DFT results

Compound, Case, Theory, Remark, Harm. freq. [1/cm], Harmonic frequency with H replaced by D [1/cm]
"SiO2(101) (α-cristobalite, 4.9 single silanols/nm²)", "band of the torsion of OH bonded to Si (one mode per cell) at the reacting site after the step O-SiMe3* + Sn(NMe2)4 → O-Sn(NMe2)3* + SiMe3(NMe2) (earlier: SiMe3(NMe2) binds at O-H and loses NMe2 as HNMe2), slab model with a cell area of 1.6 nm²", r2SCAN+rVV10, such values missed their lab check in r2SCAN+rVV10; the product may have lower forms, 780, 560